First-principles data

- tetragonal (P42/nmc) HfO2 with Nd on 18.8% of the cation sites and compensating vacancies on 4.69% of the O sites, stress-free, one quasi-random Hf26Nd6O61 cell: r2SCAN+rVV10 (remark: the tetragonal cell is distorted, and is tetragonal only on average; nearer to cubic than to tetragonal) average effective coordination number of Nd 7.4, mean bond length at Nd sites 2.405 Å, average effective coordination number of Hf 6.5, mean bond length at Hf sites 2.132 Å, average effective coordination number of O 3.3, mean bond length at O sites 2.158 Å
- polar o-HfO₂ with 6.25% of the cations replaced by Nd and 1.56% of the O sites left vacant as compensation, (001) layer biaxially strained by +2%, one Hf₃₀Nd₂O₆₃ quasirandom cell, no configurational averaging: r2SCAN+rVV10 average effective coordination number of Nd 6.5, mean bond length at Nd sites 2.360 Å, average effective coordination number of Hf 6.5, mean bond length at Hf sites 2.139 Å, average effective coordination number of O 3.3, mean bond length at O sites 2.145 Å
- Nd-doped monoclinic Hf₀.₅Zr₀.₅O₂ (P21/c) with Nd on 12.5% of cation sites and charge-compensating vacancies on 3.12% of O sites, fully relaxed Hf₁₄Zr₁₄Nd₄O₆₂ supercell, one special quasi-random structure: r2SCAN+rVV10 average effective coordination number of Nd 6.7, mean bond length at Nd sites 2.356 Å, average effective coordination number of Hf 6.5, mean bond length at Hf sites 2.122 Å, average effective coordination number of Zr 6.5, mean bond length at Zr sites 2.139 Å
- nonpolar orthorhombic Pbcn polymorph of HfO₂ at an Nd cation fraction of 6.25% and a compensating O-vacancy site fraction of 1.56%, fully relaxed Hf₃₀Nd₂O₆₃ supercell, one special quasi-random structure: r2SCAN+rVV10 average effective coordination number of Nd 5.9, mean bond length at Nd sites 2.335 Å, average effective coordination number of Hf 5.7, mean bond length at Hf sites 2.079 Å, average effective coordination number of O 2.8, mean bond length at O sites 2.085 Å
- Nd-doped monoclinic ZrO₂ (P21/c) with Nd on 6.25% of cation sites and charge-compensating vacancies on 1.56% of O sites, coherent with the (001) plane of the polar phase at +2% biaxial strain, in its own most stable orientation, one SQS supercell (Zr₃₀Nd₂O₆₃): r2SCAN+rVV10 average effective coordination number of Nd 6.2, mean bond length at Nd sites 2.316 Å, average effective coordination number of Zr 6.6, mean bond length at Zr sites 2.139 Å, average effective coordination number of O 3.4, mean bond length at O sites 2.147 Å
- t-Hf₀.₅Zr₀.₅O₂:Nd (P42/nmc) with 18.8% Nd on the cation sublattice and 4.69% charge-compensating V_O on the O sublattice, fully relaxed Hf₁₃Zr₁₃Nd₆O₆₁ supercell, one special quasi-random structure: r2SCAN+rVV10 (remark: the tetragonal cell is distorted, and is tetragonal only on average; nearer to cubic than to tetragonal) average effective coordination number of Nd 7.4, mean bond length at Nd sites 2.406 Å, average effective coordination number of Hf 6.6, mean bond length at Hf sites 2.131 Å, average effective coordination number of Zr 6.6, mean bond length at Zr sites 2.154 Å